First-principles data

[HSE06+D3(BJ)] Hf2TiSnSe8 (C2/m) (remark: doubtful: the cell and its end members may not have kept one structure): energy of mixing from HfSnSe4 and HfTiSe4 in the P-3m1 structure = 28.14 meV/atom